Calculated properties

Task: estimate the r2SCAN result for a Si dangling bond (backed by three C) near the interface of nitrided SiO2 on the polar faces of 4H-SiC (0.7 Å into the 4H-SiC from interface 1, the Si face, (0001), of 4H-SiC against nitrided SiO2, total charge +1, reaction: Si-H + H on an anion → bare Si + H2) (remark: one path at one site in one model; the same calculation in HSE06 missed its lab check).
Answer: E_a,fwd 1.08 eV, barrier height for the reverse reaction 0.08 eV and reaction energy, ΔE 1.00 eV

Q: What does r2SCAN give for a Si dangling bond (backed by three Si, a model of the Pb1 centre) near the interface of SiO2/Si(001) (0.6 Å into the Si from interface 2, total charge 0, reaction: Si-H + NH3 → Si-NH2 + H2) (remark: one path at one site in one model; an end point may not be fully relaxed; more than one step, with one saddle converged; the path dips below its start; not checked against measurements)?
A: The E_a,fwd is 0.82 eV.